DFT results

compound & symmetry & system & theory & energy of formation [eV per atom] \\
\hline
Co₃Ni₂AuTe₂ & P3m1 & - & DFT-r2SCAN & 0.06 \\
YMgBePN₄ & I4̄ & - & DFT-r2SCAN & -1.28 \\
Ba₂NiF₆ & P3̄m1 & - & r2SCAN+U+rVV10 & -3.61 \\
InGeAsO₆ & P312 & - & DFT-HSE06 & -1.55 \\
La₆Sc₄Ga₃Al₂BO₂₄ & I4̄ & - & DFT-HSE06 & -3.23 \\
Bi₃GaO₆ & Cmc2₁ & - & DFT-r2SCAN & -1.43 \\
HfW2O6 & Pbcn & - & DFT-r2SCAN & -2.50 \\
Li₈Hf₃TiN₈ & P1̄ & - & DFT-r2SCAN & -1.32 \\
Ru₈In₂₄H & Immm & no spin & DFT-r2SCAN & -0.21 \\
nickel dichromate (NiCr₂O₇) & Cmcm & - & r2SCAN+U+rVV10 & -1.49 \\
AcRh₂Ge & Cmcm & - & DFT-r2SCAN & -0.68 \\
RbCuZrTeSe₂ & Cmcm & - & r2SCAN+rVV10 & -1.19 \\